Within MACE-MPA-0+D3(BJ) (machine-learned potential), Ga2AlInS6 (space group Cm) is found to have a lowest optical-branch frequency at the BZ center (negative for an imaginary mode) of 61.54 1/cm.
Within PET-MAD-S 1.6 (machine-learned potential), orthorhombic Zr<sub>3</sub>NbN<sub>2</sub> (space group Amm2) is found to have a lowest optical-branch frequency at the BZ center (negative for an imaginary mode) of 82.25 1/cm.